Calculated properties

1. Ti3TaIn2 (space group P4/mmm): PET-MAD-S 1.6 (machine-learned potential) elastic constant C44 60.35 GPa, Poisson's ratio (Hill average) 0.365, longitudinal speed of sound in a polycrystal 4.087 km/s, transverse speed of sound in a polycrystal 1.882 km/s, elastic Debye temperature 238.4 K